Ba2CaAl2P4 (C2/m, no. 12)
functional: SCAN0
calculated VBM–CBM gap: 1.92 eV

Co3Pd (P4/mmm, no. 123), neutral cobalt-on-palladium antisite defect, 32-atom host supercell
functional: PBEsol+DMFT
highest long-lived on-site d-electron moment in the paramagnetic (PM) phase: 1.467 Bohr magnetons
largest instantaneous d-electron local moment: 1.839 Bohr magnetons

calcium titanium trioxide (CaTiO3) (Imma, no. 74), neutral oxygen vacancy (4-fold site), 40-atom host supercell
functional: r2SCAN+D3(BJ)-ATM
remark: doubtful: the moment doesn't fit the electron count, so bands are partly filled on this k-mesh
total spin magnetic moment of the cell: 1.703 Bohr magnetons
max. atomic spin moment m_s: 0.201 Bohr magnetons

Mn4AlC2As (P-6m2, no. 187), (11-20) slab, thickness t = 7.3 Å
functional: PBEsol
density of states within about 0.2 eV of the Fermi energy: 0.729 states/eV per atom
spin polarization ratio near the Fermi energy: -36.51 %
max. atomic spin moment m_s: 1.991 Bohr magnetons

LaAu4AgGa2 (R-3m, no. 166), neutral gallium-on-silver antisite defect, 32-atom host supercell
functional: r2SCAN
average outward breathing displacement of the defect's nearest neighbours: -0.099 angstrom
largest displacement magnitude among host-lattice atoms: 0.125 angstrom

dicalcium stannate (Ca2SnO4) (Imma, no. 74), vanadium replacing tin, 1/4 substitution
functional: r2SCAN
total spin magnetic moment of the cell: 1 Bohr magnetons
max. atomic spin moment m_s: 0.853 Bohr magnetons

fcc palladium, arsenic at a substitutional site, 1/27 substitution
functional: rMS-RPBEl
density of states within about 0.4 eV of the Fermi energy: 1.482 states/eV per atom

Ta2CSb2 (R-3m, no. 166), zirconium replacing tantalum, 1/14 substitution
functional: rVV10
substitution energy: -0.90 eV